Calculated properties

At the r2SCAN ΔSCF on r2SCAN+rVV10 geometries level, an As atom (bonded to 3 H, and to Cu of the surface) of intact adsorbed AsH3 on clean Cu(111) surface (areal coverage of 1.14 per square nanometer) (remark: not checked against measurements) shows a core-level As 3d5/2 binding-energy shift (relative to As bonded to 3 H in gaseous AsH3, after adding the adsorbate-free surface's work function) of -1.37 eV, an initial-state part of the As 3d5/2 shift (relative to As bonded to 3 H in gaseous AsH3, after adding the adsorbate-free surface's work function) of 1.81 eV and a final-state (screening) part of the As 3d5/2 shift (relative to As bonded to 3 H in gaseous AsH3, after adding the adsorbate-free surface's work function) of -3.18 eV. At the r2SCAN ΔSCF on r2SCAN+rVV10 geometries level, an As atom (bonded to 3 H, and to Si of the surface) of intact adsorbed AsH3 on clean Si(100)-p(2×2) surface with asymmetric dimers (areal coverage of 0.85 per square nanometer) (remark: not checked against measurements; at best metastable, as a reacted form is lower) shows a core-level As 3d5/2 binding-energy shift (relative to As bonded to 3 H in gaseous AsH3) of -0.28 eV, an initial-state part of the As 3d5/2 shift (relative to As bonded to 3 H in gaseous AsH3) of 2.55 eV and a final-state (screening) part of the As 3d5/2 shift (relative to As bonded to 3 H in gaseous AsH3) of -2.83 eV. According to RPBE ΔSCF on r2SCAN+rVV10 geometries, an As atom (in AsH2; bonded to 2 H, and to Si and Ti of the surface) of reacted AsH3 (split into AsH2 (on Si and Ti) and H (on Si and Ti)) on bare (001) surface of C54-TiSi2 (areal coverage of 0.64 per square nanometer) (remark: not checked against measurements; the thin slab distorts; the surface is metastable, as it has a lower form; other products may be lower) has a core-level As 3d5/2 binding-energy shift (relative to As bonded to 3 H in gaseous AsH3, after adding the adsorbate-free surface's work function) of -3.44 eV. According to PBEsol ΔSCF on r2SCAN+rVV10 geometries, a surface As atom (bonded to 3 Ga, and to Si of the adsorbate; 0.4 Å below the adsorbate-free surface's top heavy atom) beside reacted SiH2Cl2 (split into ClH2Si (on As) and Cl (on Ga)) on clean (110)-oriented GaAs surface (areal coverage of 0.74 per square nanometer) (remark: its lab check passed, but had no case like this; other products may be lower) has a core-level As 3d5/2 binding-energy shift (relative to the substrate's own line) of 0.47 eV. According to PBEsol ΔSCF on r2SCAN+rVV10 geometries, an As atom (in AsH; bonded to H, and to 2 Ni and 2 Al of the surface) of reacted AsH3 (split into AsH (on Al and Ni) and 2 × H (on Ni)) on clean (110)-oriented NiAl surface (areal coverage of 1.08 per square nanometer) (remark: not checked against measurements; other products may be lower) has a core-level As 3d5/2 binding-energy shift (relative to As bonded to 3 H in gaseous AsH3, after adding the adsorbate-free surface's work function) of -3.02 eV. At the r2SCAN ΔSCF on r2SCAN+rVV10 geometries level, an As atom (bonded to 3 Co of the surface) of reacted AsH3 (split into As (on Co) and 3 × H (on Co)) on bare Co(0001) (coverage 1.19 per nm²) (remark: not checked against measurements; other products may be lower) shows a core-level As 3d5/2 binding-energy shift (relative to As bonded to 3 H in gaseous AsH3, after adding the adsorbate-free surface's work function) of -3.95 eV, an initial-state part of the As 3d5/2 shift (relative to As bonded to 3 H in gaseous AsH3, after adding the adsorbate-free surface's work function) of 0.61 eV and a final-state (screening) part of the As 3d5/2 shift (relative to As bonded to 3 H in gaseous AsH3, after adding the adsorbate-free surface's work function) of -4.56 eV.